Computed values

With r2SCAN, we obtain for largely disordered AgRu on amorphous Al2O3 with 4.5 O/nm² between them (remark: a learned potential made the glass; this method failed its lab check) an effective work function of the metal on the dielectric of 5.317 eV.

Calculations on R-3m KErTe2(10-14) on Pnnm OsSb2(110) with r²SCAN+rVV10 with HSE06 band edges (remark: 4f levels left out) yield a valence band step from OsSb2 to KErTe2 of 0.02 eV and a conduction band step from OsSb2 to KErTe2 of 0.78 eV.

With r²SCAN+rVV10 with HSE06 band edges, we obtain for F-43m AlAs(110) on I-42d CdSnP2(110), fit 4 (remark: this method missed its lab check) a valence band step from CdSnP2 to AlAs of -0.32 eV and a conduction band step from CdSnP2 to AlAs of 0.46 eV.

With r²SCAN+rVV10, we obtain for I-42d ZnSiAs2 (110) covered by P-4m2 Ga2AsP (112) [zincblende (110)], fit 2 (remark: not checked against measurements) a valence band step from ZnSiAs2 to Ga2AsP of -0.07 eV and a conduction band step from ZnSiAs2 to Ga2AsP of 0.00 eV.

With r²SCAN+rVV10, we obtain for Pb (111)/PbWO4 (101) an interfacial separation of 2.87 Å.

With r²SCAN+rVV10, we obtain for Fm-3m Pd (111) covered by R-3c Zr3O (0001) an interface separation energy of 5.49 J m⁻², a shortest interatomic distance across the interface of 2.50 Å and a ΔΦ (Zr3O relative to Pd) of -0.90 eV.

Calculations on Fm-3m Ni (111) covered by Fm-3m SrF2 (111) with r²SCAN+rVV10 (remark: this method missed its lab check) yield an out-of-plane static dielectric constant of the film of 6.39.

With a dielectric-dependent hybrid with spin–orbit coupling, we obtain for the interface of Sr0.5Ba0.5HfO3 with SrSnO3, pseudomorphic on Sr0.5Ba0.5HfO3(001) a valence band step from SrSnO3 to Sr0.5Ba0.5HfO3 of 0.137 eV, a computed E_g(Sr0.5Ba0.5HfO3) of 6.000 eV and a computed E_g(SrSnO3) of 3.923 eV.